DFT results

hexagonal DyPt2In(10-12) in P63/mmc, hexagonal; DFT-PBEsol; surface energy 1.37 J m⁻²